Relaxed structures from a DFT study of the gas-phase ligand exchange MoF6 + Ga(CH3)3 → Mo(CH3)F5 + Ga(CH3)2F

They can include metastable forms and fragments. Learned potentials proposed many of the starting structures.

The products' complex (3 C, 6 F, 1 Ga, 9 H and 1 Mo atoms, singlet), relaxed in ωB97X-D3(BJ):
20
pbc="F F F"
Mo -0.724 -0.711 -1.455
F -2.227 -0.101 -0.613
F -1.944 -1.789 -2.329
F -0.602 -0.022 -3.137
F -0.173 1.228 -0.975
F -0.156 -0.659 0.539
F 1.118 -0.796 -1.642
Ga 0.389 1.221 0.906
C -0.289 -2.705 -0.855
H -0.146 -3.264 -1.79
H -1.189 -3.046 -0.326
H 0.601 -2.704 -0.222
C -1.068 2.001 1.929
H -2.031 1.687 1.504
H -1.025 1.679 2.981
H -1.017 3.101 1.912
C 2.332 1.22 0.897
H 2.723 2.234 0.723
H 2.734 0.863 1.858
H 2.697 0.563 0.094
